Computed values

r2SCAN+rVV10 gives the (111) tetragonal ZrTi$_2$Ge surface in P4$_2$/n, tetragonal a surface formation energy of 2.11 J m-2.

r2SCAN+rVV10 predicts that the (110) cubic CuBC$_4$N$_4$ surface in P-43m, cubic has a surface formation energy of 0.36 J m-2.

r2SCAN+rVV10 predicts that the (110) cubic Pd$_3$Se$_4$ surface in Fd-3m, cubic has a surface formation energy of 0.81 J m-2.

GGA-PBEsol gives the (001) monoclinic Sc$_3$Se$_2$S$_2$ surface in C2/m, monoclinic a surface formation energy of 0.48 J m-2.

r²SCAN predicts that the (211) tetragonal Al$_2$GeS surface in I-42d, tetragonal has a surface formation energy of 0.84 J m-2.

r²SCAN predicts that the (111) orthorhombic V$_2$Te$_2$O$_9$ surface in Fdd2, orthorhombic (remark: may be polar) has a surface formation energy of 0.57 J m-2.

r²SCAN predicts that the (101) triclinic Hf$_{15}$NbC$_8$N$_8$ surface in P1, triclinic has a surface formation energy of 2.64 J m-2.

r²SCAN gives the (021) surface of NiZr24W7N48 in Cm (no spin) a surface formation energy of 1.03 J m-2.

r2SCAN+rVV10 predicts that the (011) monoclinic Mo$_3$I$_8$ surface in P2$_1$/c, monoclinic has a surface formation energy of 0.22 J m-2.

r²SCAN predicts that the (0001) rhombohedral Ti$_8$C$_3$N$_2$ surface in R-3m, rhombohedral has a surface formation energy of 2.47 J m-2.

r²SCAN predicts that the (100) tetragonal ThPdGa$_5$ surface in P4/mmm, tetragonal has a surface formation energy of 1.00 J m-2.

r²SCAN predicts that the (511) surface of cubic CdO2 in Pa-3 (remark: may be polar) has a surface formation energy of 0.84 J m-2.

r²SCAN predicts that the (0001) trigonal Sr$_5$Nb$_4$O$_{15}$ surface in P-3c1, trigonal has a surface formation energy of 0.78 J m-2.

r²SCAN predicts that the (12-32) surface of Li3AlH6 in R-3 has a surface formation energy of 0.49 J m-2.

r²SCAN gives the (010) monoclinic MgRuO$_4$ surface in P2/c, monoclinic a surface formation energy of 0.72 J m-2.

r²SCAN predicts that the (111) surface of FeCo5Ga4 in P4/mmm has a surface formation energy of 1.90 J m-2.

r²SCAN gives the (120) orthorhombic AlSiCN surface in Pmn2$_1$, orthorhombic a surface formation energy of 2.59 J m-2.

r2SCAN+rVV10 gives the (11-2) monoclinic Sr$_2$Rh$_2$Sb surface in C2/c, monoclinic a surface formation energy of 1.04 J m-2.

r²SCAN gives the (35-81) rhombohedral W$_6$Mo surface in R-3, rhombohedral a surface formation energy of 3.63 J m-2.

r2SCAN+rVV10 predicts that the (01-1) triclinic NaTi$_5$Te$_{10}$ surface in P-1, triclinic has a surface formation energy of 0.20 J m-2.

r²SCAN gives the (11-1) surface of CuZn18W17N36 in P3m1 a surface formation energy of 1.87 J m-2.

RPBE gives the (010) triclinic CdBiSb surface in P1, triclinic a surface formation energy of 0.13 J m-2.

r²SCAN predicts that the (10-13) hexagonal Zr$_2$NiAs$_2$ surface in P6$_3$/mmc, hexagonal (ISPIN = 1) has a surface formation energy of 1.52 J m-2.

r²SCAN predicts that the (100) surface of Cd2SeS in P-4m2 has a surface formation energy of 0.41 J m-2.